First-principles data

Q: What does r²SCAN+rVV10 give for the reaction Si-CH3 + CH3OH → Si-OCH3 + CH4 of one molecule with one Si-CH3 bond in porous organosilicate glass (SiCOH) with two methyl groups to three Si (modelled as Si27C18O45H54) (at one 1.84 Å bond picked as typical, with the attacked Si bonded to 3 O and 1 C, and the leaving C to 3 H and 1 Si at angles of 111°, 111° and 111° to the bond) (remark: this method missed its lab check on reaction energies; the glass is a bond-switching model)?
A: The ΔE_rxn (vs. free molecule + empty glass, by-product removed to the gas phase, negative = favourable) is -1.22 eV.

Q: What does r²SCAN with half a core hole give for an O atom (neighbours In at 2.05 Å (which has 5 O), In at 2.08 Å (6 O), In at 2.13 Å (6 O)) in amorphous In-Ga-Zn oxide (In:Ga:Zn = 2:3:1) (defect-free, quenched sample 5, 1 eV broadening, energy scale calibrated to ZnO's measured peak) (remark: not checked against measurements; a learned potential made the glass)?
A: The O K-edge σ_abs at peak 1 of 2 is 1.09 Mb and the cross section at the 2nd of 2 maxima in the O K-edge NEXAFS is 1.06 Mb.

Task: estimate the rev-vdW-DF2 result for a bilayer of GaSe-type GaInS2 (S-In-Ga-S from the bottom) on GaSe in AbbA BccB stacking (sites lettered from the bottom, anions in capitals, strained to a common lattice) (remark: not checked against measurements).
Answer: valence band edge Ev relative to the vacuum above the top surface -5.670 eV and energy of the conduction band bottom with the top-side vacuum level set to zero -4.615 eV

Q: What does transition-state theory on PBEsol give for a single Zr adatom at a B-type step on Zr(0001) (remark: the same calculation in r2SCAN+rVV10 missed its lab check on barriers)?
A: The single-path hop rate of a step-attached adatom along the step foot at 25 °C is 2.3e+07 s⁻¹, the single-path hop rate of a step-attached adatom along the step foot at 100 °C is 2.3e+08 s⁻¹, the single-path hop rate of a step-attached adatom along the step foot at 250 °C is 3e+09 s⁻¹ and the single-path hop rate of a step-attached adatom along the step foot at 400 °C is 1.3e+10 s⁻¹.

Q: What does rev-vdW-DF2 give for the decomposition of surface-bound MoOCl4 to surface-bound MoOCl3 and Cl on Mo(321) with 10.8 coadsorbed O atoms per nm² (1.11 nm² of surface per periodic cell) (remark: this method missed its lab check on clean surfaces' barriers; the barrier may be too high, as the path starts above the reactants' lowest state; the layer rearranges into a higher form than its reference, and a lower one may exist; any barrier to entering the layer is left out)?
A: The TS energy vs. gas-phase reactant is -2.50 eV.

Task: estimate the DFT (r2SCAN) result for Tc on Al's site in alpha-Al2O3 (space group R-3c) (net spin 2 μB at charge 0 and 1 μB at charge -1) (remark: such values missed their lab check).
Answer: Franck–Condon energy EFC in final charge state 0, from the ground-state geometry of initial charge state -1 1.05 eV, Huang–Rhys factor on the q = 0 potential energy surface, starting from the q = -1 structure 12, effective phonon energy ħΩ in charge state 0, along the 0/-1 configuration coordinate 76 meV, Franck–Condon energy EFC in final charge state -1, from the ground-state geometry of initial charge state 0 1.04 eV, Huang–Rhys factor on the q = -1 potential energy surface, starting from the q = 0 structure 12 and effective phonon energy ħΩ in charge state -1, along the 0/-1 configuration coordinate 74 meV

Q: What does DFT (r2SCAN) give for S on As's site next to interstitial H in zinc-blende GaAs (space group F-43m) (net spin 0 μB at charge +2 and 1 μB at charge +1, in a metastable form at charge +2) (remark: one charge is never the lowest (negative U); the pair isn't bound at some charges; the carrier changes its orbital on the way; such barriers missed their lab check, and real ones can be far lower)?
A: The ΔEb for e⁻ capture (Marcus), initial charge state +2 is 0.00 eV, the classical hole trapping barrier from configuration-coordinate potential energy curves, defect charge +1 before capture is 0.09 eV and the non-radiative hole-capture barrier by Marcus theory, starting from charge state +1 is 0.05 eV.

Task: estimate the DFT (r2SCAN) result for phosphorus hopping between interstitial positions in cubic Pt (space group Fm-3m, #225) (at the highest-energy saddle point for 3D diffusion, P coordinated by 7 Pt) (remark: run without spin, though r2SCAN would give the crystal moments).
Answer: nearest P–Pt separation 2.10 Å, shortest distance from P to any Pt site of the undistorted host lattice 1.61 Å and phosphorus hopping distance 1.70 Å

Task: estimate the r²SCAN ΔSCF on r²SCAN+rVV10 geometries result for a C atom (bonded to H and C, and to 3 Cu of the surface; one of 2 alike) of intact adsorbed C2H2 on clean Cu(111) (θ = 1.14 nm⁻²) (remark: not checked against measurements).
Answer: vacuum-referenced C 1s binding-energy shift ΔEb (adsorbate-free work function φ added) from C attached to H and C in gaseous C2H2 -2.95 eV, initial-state part of the C 1s shift (relative to C bonded to H and C in gaseous C2H2, after adding the adsorbate-free surface's work function) 1.48 eV and final-state (screening) part of the C 1s shift (relative to C bonded to H and C in gaseous C2H2, after adding the adsorbate-free surface's work function) -4.43 eV

Q: What does DFT (r2SCAN) give for a Zn atom (with a share of the trapped electrons; neighbours O at 1.96, 2.00 and 2.17 Å; nearest metal Zn at 2.57 Å; 1.63 Å from the defect) at an O vacancy (charge 0; the missing O was bonded to 4 Zn; nearest metals Zn at 1.6 Å, Zn at 1.8 Å, Zn at 1.9 Å, Zn at 2.6 Å and Ga at 3.5 Å) in non-crystalline In–Ga–Zn oxide with [In]:[Ga]:[Zn] = 1:3:6 (remark: such values missed their lab check; a learned potential made the glass)?
A: The C_Q(⁶⁷Zn) is 20.0 MHz and the EFG asymmetry parameter η is 0.79.

Q: What does hybrid DFT (HSE06) give for Sn_Mg in cubic ordered Mg0.75Cd0.25Te (space group P-43m, #215) (alloy with an ordered atomic arrangement) (remark: spin-orbit coupling matters here, and is left out; the host's gap may be too narrow)?
A: The (2+/+) CTL above the VBM is 0.92 eV, the (2+/+) CTL below the CBM is 1.83 eV, the (+/0) CTL above the VBM is 1.28 eV and the (+/0) CTL below the CBM is 1.47 eV.

Task: estimate the harmonic transition-state theory on r²SCAN+rVV10//rev-vdW-DF2 result for the elementary step CHCH(CH)O* + * → CHCHO* + CH* on Rh(100) (remark: the same calculation in rev-vdW-DF2 missed its lab check on barriers).
Answer: log10 of the rate constant of the forward reaction in s⁻¹ at 200 °C 9.2, log10 of the rate constant of the forward reaction in s⁻¹ at 300 °C 10.0, log10 of the rate constant of the forward reaction in s⁻¹ at 400 °C 10.5 and log₁₀(k_−1/s⁻¹), reverse step, per site with θ = 1 for each reacting adsorbate, T = 300 °C -6.1

Task: estimate the r²SCAN+rVV10 result for ferroelectric orthorhombic (Pca2_1) Hf0.5Zr0.5O2(111) sandwiched between short-circuited Rh(111) electrodes (6 cation planes thick, ordered alloy, fcc Rh strained to fit the film, abrupt single-domain model, polarization counted from cubic fluorite, with 1 O added for each outermost cation at its top interface, polarized toward the top interface) (remark: not checked against measurements; includes any change in the interface's reconstruction).
Answer: energy relative to the stoichiometric interface (O2 reference at 0 K, uncorrected) -1.96 eV per O added

Task: estimate the HSE06 (relaxed in HSE06) result for one H₂O added to a-Ga-Zn-O (Ga:Zn = 5:1), either as a molecule or as 2 OH (at a site beside a void where it rests at charge 0 as a whole molecule, with O bonded to Ga at 1.96 Å, Fermi level at the conduction band minimum, against water vapour) (remark: a learned potential made the glass; not checked against measurements, and a related check on crystals missed; without dispersion; one site in one model).
Answer: defect formation energy, q = 0 -1.10 eV

Task: estimate the DFT-PBEsol result for substitutional Zr (Al site) at the 1/2⟨110⟩ dislocation of 60° character in cubic Al (space group Fm-3m, #225) (b = 1/2⟨110⟩, line direction ⟨110⟩, slip plane (111), defect spacing of 8.5 Å along the line).
Answer: nearest-neighbor distance of Zr at the dislocation core 2.79 Å, Löwdin atomic charge of Zr at the dislocation core 0.18 e, lowest-energy site to core center distance 2.8 Å and excess Voronoi volume of its most stable site in the clean dislocation core 8.2 %

Task: estimate the optB88-vdW//rev-vdW-DF2 result for the reaction H2* → 2 H* on Al-precovered (17.1 nm⁻²), Al-terminated Al3Ti(110) (1.4 nm² of surface per periodic cell) (remark: the same calculation in rev-vdW-DF2 missed its lab check on clean surfaces' barriers; DFT didn't follow the whole path; the clean surface's value is doubtful; it binds differently on the clean surface).
Answer: TS energy shift, covered minus clean surface, gas-referenced 0.55 eV